DFT results

| formula | symmetry | system | functional | remark | result | measured |
|---|---|---|---|---|---|---|
| MgMn2O4 | I41/a | - | LAK | not the ground state | maximum local spin moment 3.743 Bohr magnetons | - |
| MgZnO2 | Cm | Cm order with 44% unlike pairs | rigid-ion Morse (force field) | - | average volume per atom 11.8 Å³ per atom | - |
| Ni6CrO8 | R-3m | - | PBE+U | - | ΔE_f -1.38 eV atom⁻¹ | - |
| NiSi | Pmmn | +0.75% equibiaxial strain in (001) | PET-OMat-S (machine-learned potential) | - | lowest optical-branch frequency at the BZ center (negative for an imaginary mode) 179.8 cm⁻¹ | - |
| Au2SiP2 | Cmcm | at 4.5 GPa | DFT (PBE) | - | DOS near E_F (about ±0.2 eV) 0.332 states/eV per atom | - |
| V3PdZn8 | P4/mmm | - | optB88-vdW | not the ground state; doubtful | DOS near E_F (about ±0.4 eV) 0.621 states/eV per atom; electron spin polarization in an energy window around E_F 18.08 %; maximum local spin moment 1.768 Bohr magnetons | - |
| Na4SSe | P4/mmm | -1% biaxial strain in the (001) plane | PET-MAD-S 1.6 (machine-learned potential) | - | lowest optical-branch frequency at the BZ center (negative for an imaginary mode) 120.4 cm⁻¹ | - |
| Sr2HfSnO6 | Fm-3m | under 6 GPa pressure | MACE-MPA-0 (machine-learned potential) | without LO-TO splitting | highest Γ-point phonon frequency 844 cm⁻¹ | - |
| Cu2SiO4 | I-42m | - | PBE+U | - | DOS near E_F (about ±0.2 eV) 0.401 states/eV per atom | - |
| Ti2MoGeSi5 | Cm | - | DFT (PBEsol) | - | mean Ti-site bond distance (CN = 10) 2.666 Å | - |
| NaLi2Sb | Fm-3m | - | DFT (r2SCAN) | without LO-TO splitting | highest Γ-point phonon frequency 301 cm⁻¹ | - |
| IrMoO5 | Amm2 | (001)-plane biaxial strain: +3.6%, cell clamped out of plane | DFT (PBEsol) | - | DOS near E_F (about ±0.2 eV) 0.332 states/eV per atom; total energy per atom referenced to zero strain 53.91 meV/atom; average in-plane stress (σ_xx + σ_yy)/2 (tensile > 0) 17.46 GPa | - |
| Zn2VAsO7 | C2/m | C2/m ordering, 0% unlike pairs | PET-OMat-S (machine-learned potential) | - | average volume per atom 12.6 Å³ per atom | - |
| ZrSnTe4 | P2/m | - | DFT (LDA) | - | ΔE_f -0.47 eV atom⁻¹ | - |
| galena (PbS) | Fm-3m | - | GW (G0W0@PBE) | - | calculated E_g (direct) 0.822 eV | smallest direct gap = 0.41 eV (rocksalt, 300 K, direct) |
| GeBi2Sb2Te7 | P-3m1 | - | HSE06@PBE | doubtful: the step to a band edge, which was taken from another method's bands, may not hold here | calculated band-gap energy 0.44 eV | - |
| ordered NiGe0.25Si0.75 | Pm | [001]–[100] shear strain: +3.6% | PET-OMat-S (machine-learned potential) | - | total energy per atom referenced to zero strain 5.982 meV/atom; shear stress component 4.222 GPa | - |
| MnFe2Pd4Ni5 | Pmm2 | (001)-plane biaxial strain: +2%, cell clamped out of plane | DFT (PBEsol) | - | DOS near E_F (about ±0.4 eV) 0.845 states/eV per atom; electron spin polarization in an energy window around E_F -46.01 %; maximum local spin moment 3.513 Bohr magnetons; total energy per atom referenced to zero strain 12.94 meV/atom; average in-plane stress (σ_xx + σ_yy)/2 (tensile > 0) 8.040 GPa | - |
| TiVP2 | Imm2 | +2.4% biaxial strain in the (010) plane | DFT (LDA) | - | average volume per atom 14.1 Å³ per atom | - |
| CrWN2 | P-3m1 | -2% uniaxial strain along [0001] | DFT (PBEsol) | doubtful | average volume per atom 8.9 Å³ per atom | - |
| InGaAl2O6 | R3 | -1.6% axial strain in the [0001] direction | DFT (PBE) | - | total energy per atom referenced to zero strain 2.413 meV/atom; longitudinal stress in uniaxial tension (+) or compression (−) -4.466 GPa | - |
| MgNi3O4 | R-3m | - | PET-OMat-S (machine-learned potential) | - | compression modulus 169 GPa | - |
| B4PN3 | P-43m | - | WC | - | m_e* 0.35 m_e | - |
| In2SeS | P-3m1 | - | RPBE+D3 | - | calculated E_g (direct) 0.524 eV | - |